Compound  Symmetry  System  Functional  ε_s  observed
8H-silicon carbide  P6_3mc  pressure: 2 GPa  DFT (r2SCAN)  9.9  SiC (wurtzite, P63mc) at ambient pressure: static permittivity 9.66 (six-layer hexagonal cell)